First-principles data

According to r2SCAN+U, Ni₈CrGe₇Te₈O₄₈ [C2, monoclinic] has a density of 6.12 g/cm³ and an energy above competing phases of 41 meV/atom.